Calculated properties

Formula, Space group, System, Theory, Vacuum work function [eV]
YCoGa, P-62m, "(10-10) surface, 17.9 Å film", HSE, 2.97